Simulation summary

| crystal | symmetry | system | functional | frequency below which heat is carried (50%) [cm-1] | frequency below which heat is carried (90%) [cm-1] |
|---|---|---|---|---|---|
| LiGdO2 | Pnma | at 300 K | r²SCAN | 51 | 151 |
| Ge2B2O5 | P1 | at 600 K | r²SCAN | 41 | 162 |